Computed values

compound; symmetry; case; functional; remark; result; experimental value
diamond cubic Sn; -; uniaxial [001] strain of +0.8%; PBEsol; -; "density 5.668 g/cm^3; ⟨dNN⟩ 2.827 angstrom; minimum first-shell distance around Sn 2.827 angstrom; longest Sn bond length in the first coordination shell 2.827 angstrom; average strain perpendicular to the loading direction -0.269 %"; unstrained Sn (α-Sn, Fd-3m): density = 5765 kg/m³, or 5.765 g/cm³ (274 K)
CuPt-ordered InGaAs2; R3m; -; PBEsol; -; "density 5.461 g/cm^3; ⟨dNN⟩ 2.498 angstrom; lattice parameter a 4.153 angstrom; c 20.42 angstrom; minimum Ga–neighbor distance d_min 2.446 angstrom"; -
CsI₃V; #194; ferromagnetic (0001) planes stacked antiferromagnetically; r²SCAN; -; "density 4.679 g/cm^3; ⟨dNN⟩ 3.112 angstrom"; -
rock-salt MnTe; Fm-3m; -; PBE; not the ground state; "density 6.409 g/cm^3; ⟨dNN⟩ 2.870 angstrom; lattice parameter a 5.740 angstrom; average distance from the Mn site to its 6 nearest neighbors 2.870 angstrom"; "a = 6.03 Å (B1, high-temperature modification, stable above 1040 C); MnTe (α, NiAs type, P63/mmc): density = 6.14 g/cm³ (from older lattice constants, X-ray lattice constants)"